CuGeSi3As3 [R3m]
functional: DFT (r2SCAN)
net magnetic moment μ: 0.0 Bohr magnetons per atom

InCrS₃ [R3c]
functional: DFT (r2SCAN)
remark: the magnetic order is undecided
net magnetic moment μ: 0.6 Bohr magnetons per atom